Formula & Symmetry & Case & measured & Functional & Result \\
\hline
SrMn$_{4}$O$_{8}$ & #2 & - & - & r2SCAN+U & largest atomic moment 3.40 μB; magnetisation 1.04 T; lead of parallel spins over the best other order 2 meV per magnetic atom \\
LuAgS$_{2}$ & #166 & - & - & r²SCAN & shear modulus 15.6 GPa; Young's modulus 43.7 GPa \\
Ag$_{2}$MgTe$_{2}$ & #164 & - & - & HSE & calculated least direct gap 1.40 eV \\
Rb2HgTe & Fm-3m & - & - & r2SCAN+rVV10 & formation energy -0.90 eV/atom \\
Li$_{2}$Ca & #225 & - & - & r²SCAN & net magnetic moment 0.00 μB/atom \\
SnS$_{2}$ & #122 & spin-unpolarized & - & GGA-PBE & volume 30.9 Å³/atom \\
HfTa$_{2}$IrGe & #129 & - & - & GGA-PBE & volume 17.8 Å³/atom \\
brucite Mg(OH)$_{2}$ & - & - & density = 2.4 g/cm³ (brucite), cohesive energy = 2005.9 kJ/mol (298 K) & r2SCAN+rVV10 & density 2.47 g/cm³; energy above competing phases -21 meV/atom; cohesive energy 4.35 eV/atom \\